Calculated properties

Pb2CdSnTe4 in No. 160, [0001] axis strained uniaxially by -1% by GW (G₀W₀@PBE) => calculated smallest direct gap 0.824 eV
C4I2F6Te in No. 15 by optB88-vdW => calculated smallest direct gap 2.224 eV
antifluorite beryllium carbide by sX-LDA => calculated smallest direct gap 4.872 eV
LiICl2 in P63/mmc, at 0.5 GPa by N12-SX => calculated smallest direct gap 2.057 eV, hole mass (harmonic mean over directions) 0.904 m_e, median energy of the optical transitions 9.174 eV
Sc3Y2Ga2N7 in No. 160 by HSE => calculated smallest direct gap 2.095 eV
Ga2TeSe4 in C2/m by HSE06+D3 => calculated smallest direct gap 2.035 eV, hole mass (harmonic mean over directions) 0.557 m_e
LaScWO6 in No. 149, fixed LaAlWO6 cell by evGW@r2SCAN => calculated smallest direct gap 5.992 eV
ordered Sn0.5Ge0.5Se0.25Te0.75 in No. 6, [010] axis strained uniaxially by -0.8% by HSE => calculated smallest direct gap 0.967 eV
La4N2O3 in C2/m, +2.4% biaxial strain in the (001) plane by HSE => calculated smallest direct gap 2.923 eV, energy relative to the unstrained cell 9.338 meV/atom, mean in-plane stress, positive in tension 3.253 GPa
magnesium hexafluorotitanate in No. 225 by revPBE0 => calculated smallest direct gap 7.577 eV
Mg2InSbO6 in R3, -1% uniaxial strain along [0001] by HSE => calculated smallest direct gap 4.266 eV, median energy of the optical transitions 11.43 eV, energy relative to the unstrained cell 0.870 meV/atom, uniaxial stress, positive in tension -2.286 GPa
ordered CdS0.25Se0.25Te0.5 in No. 121 by HSE => calculated smallest direct gap 1.442 eV, median energy of the optical transitions 5.501 eV